Formula & Space group & Case & Theory & Remark & Result \\
\hline
CH$_2$CH* → CH$_2$* + CH* on Ni/Si-terminated NiSi(111) & - & - & rev-vdW-DF2 & the barrier may be too low, as DFT didn't follow the whole path & C-C distance in the transition state (breaking bond) 2.13 Å; magnitude of the transition state's imaginary frequency (rigid slab) 291 cm-1; net Bader charge on the adsorbate in the transition state -1.69 e; zero-point correction to the forward barrier -0.08 eV \\
cassiterite (SnO$_2$) & - & vacant tin site, charge -2, spin 1, about Ci symmetry, nucleus: Sn with 6 O at 2.04 to 2.07 Å, 3.96 Å from the atom with the most spin, mean of 2 alike & r2SCAN on HSE06 geometries & this charge is never the stable one; the isotropic part lacks core polarization & isotropic ¹¹⁹Sn hyperfine coupling a 14.6 MHz; axial ¹¹⁹Sn hyperfine coupling b (A∥ = a + 2b) -0.26 MHz \\
bare NiAl(110) & - & Al atom (bonded to C and 2 Cl, and to Ni of the surface) of intact adsorbed AlMeCl2, coverage 1.08 per nm² & PBEsol ΔSCF on r2SCAN+rVV10 geometries & not checked against measurements & core-level Al 2p3/2 binding-energy shift (relative to Al bonded to C and 2 Cl in gaseous AlMeCl2, after adding the adsorbate-free surface's work function) -3.32 eV \\
alpha-quartz SiO2 & P3221 & F on O's site next to Sn on Si's site, charge 0, spin 1/2, about C1 symmetry, nucleus: O with 2 Si at 1.62 to 1.63 Å, 3.15 Å from the atom with the most spin & DFT-HSE06 & - & isotropic ¹⁷O hyperfine coupling a -19.2 MHz; axial ¹⁷O hyperfine coupling b (A∥ = a + 2b) -3.31 MHz; quadrupole coupling eQVzz/h of ¹⁷O -5.34 MHz; field-gradient asymmetry η 0.20; net spin on the atom (in its Voronoi cell) 0.039 electrons; net s spin on the atom (in its PAW sphere) 0.002 electrons \\
SiO$_2$/4H-SiC stack with (0001) and (000-1) interfaces & - & added Si atom (bonded to 4 Si at 2.19 to 2.29 Å; 1.2 Å into the 4H-SiC from the interface at the Si face (0001) of 4H-SiC) at Si on C's site (charge +1; spin moment 1 μB; 1.2 Å into the 4H-SiC from the interface at the Si face (0001) of 4H-SiC) in a stack & DFT-HSE06 & one small model of the interface & intrinsic-atomic-orbital (IAO) charge of Si (ground state) -0.15 e \\
the gas-phase ion-pair formation e⁻ + SF4 → SF3⁺ + F⁻ + e⁻ & - & - & CCSD(T)//ωB97X-D3(BJ) & not checked against measurements & thermochemical threshold energy at 0 K 8.95 eV \\
InGaZnO$_4$ in a low-density amorphous state at 5.53 g/cm³ & - & O atom (bonded to 1 In, 2 Ga and 1 Zn; 2.46 Å from the defect) at interstitial H (charge -1; as H on metal; nearest metals Ga at 1.6 Å, Zn at 2.0 Å, Ga at 2.6 Å, Zn at 3.1 Å and In at 3.2 Å) & DFT-r2SCAN & not checked against measurements; a learned potential made the glass; usually not the lowest form at this charge; without the cell's charged background, about 0.2 eV higher per unit of positive charge; with the core hole its sign may differ & initial-state O 1s binding-energy shift (relative to its element's mean in the defect-free film) 0.02 eV; initial-state O 1s binding-energy shift (relative to the same atom without the defect) -0.66 eV \\
hydrogen-passivated Si$_{0.5}$Ge$_{0.5}$(100)-2×1 surface (one H on each dimer atom) & - & Si atom (in ClH2Si; bonded to 2 H and Cl, and to Si of the surface) of the adsorbed product of the step Si-H* + SiH2Cl2 → Si-SiH2Cl* + HCl, θ = 0.82 nm⁻² & r2SCAN ΔSCF on r2SCAN+rVV10 geometries & its lab check passed, but had no case like this; one random arrangement of the alloy; the product may have lower forms & core-level Si 2p3/2 binding energy (from the vacuum level of the adsorbate-free surface, calibrated to one measured line) 105.56 eV; core-level Si 2p3/2 binding-energy shift (relative to the substrate's own line) 1.61 eV; initial-state part of the Si 2p3/2 shift (relative to the substrate's own line) 0.44 eV; final-state (screening) part of the Si 2p3/2 shift (relative to the substrate's own line) 1.17 eV \\
clean Si(100)-p(2×2) with buckled dimers & - & C atom (bonded to H, C and S, and to Si of the surface; one of 2 alike) of intact adsorbed thiophene, θ = 0.85 nm⁻² & HSE06 ΔSCF on r2SCAN+rVV10 geometries & not checked against measurements & core-level C 1s binding-energy shift (relative to C bonded to H, C and S in gaseous thiophene) -1.11 eV \\
gaseous Al2(NHtBu)2Cl4 & - & from the crystal with space group P21/c, 2 formula units per primitive cell, hypothetical packing copied from the Ga analogue & rev-vdW-DF2 & - & dipole moment 0.00 D; lowest harmonic wavenumber 10 cm-1; mean Al-Cl bond length 2.124 Å; mean Al-N bond length 1.948 Å \\
Si vacancy on the Si-terminated (112) surface of ThSi$_2$-type LaSi$_2$ & - & without reconstruction, thermodynamically most stable termination & PBEsol + transition-state theory with r2SCAN vibrations & the same calculation in r2SCAN missed its lab check on pure metals' adatoms; this ideal face wouldn't be stable in equilibrium & log10 of the defect's own diffusion coefficient in cm²/s at 300 °C (across [-110]) -10.7; log10 of the surface mass-transport diffusivity δD in cm³/s at 100 °C (across [-110], stoichiometric crystal) -36.9; log10 of the surface mass-transport diffusivity δD in cm³/s at 300 °C (across [-110], stoichiometric crystal) -27.1; log10 of the surface mass-transport diffusivity δD in cm³/s at 400 °C (across [-110], stoichiometric crystal) -24.3 \\
gas-phase reaction AsCl2(OMe) → AsCl2 + OMe & - & - & PBE0-D3(BJ) & - & As-O distance to the leaving ligand in the reactant 1.743 Å; total Wiberg-Mayer bond order to the leaving ligand 0.90; relaxed force constant of the bond that breaks 386 N/m; Bader charge on the leaving ligand in the reactant -0.55 e; electronic dissociation energy to unrelaxed fragments 315 kJ/mol \\